Computed values

formula; space group; theory; near-Fermi-level density of states (DOS, window half-width ≈ 0.2 eV) [states/eV per atom]; mean Fermi velocity ⟨vF⟩ [10⁵ m/s]; arithmetic mean of the Voigt and Reuss shear moduli [GPa]; E_VRH [GPa]; elastic stiffness coefficient c11 [GPa]; elastic stiffness coefficient c12 [GPa]
CaPt2Sn; P4/mmm; HSE06 hybrid DFT; 0.338; 8.436; 24.46; 68.46; 162.8; 74.94